Co<sub>3</sub>RuPd<sub>4</sub>Si<sub>4</sub> (I-42m) / r2SCAN (remark: doubtful: the cell and its end members may not have kept one structure) / mixing enthalpy with respect to P4/nmm CoPdSi and P4/nmm RuPdSi -10.59 meV atom⁻¹